formula	system	theory	remark	mean F-C ICOHP for added fluorine bonded to 1 C [eV]	⟨ICOBI⟩(F–C), added F, CN_C = 1
initially unpassivated, dimerized diamond (100) in the symmetric (2×1) structure, after adsorbing 4.0 fluorine atoms per nm²	1.01 nm² supercell	r2SCAN+rVV10	from a provisional projection; r2SCAN+rVV10's magnetism here may be an artefact	-12.45	0.90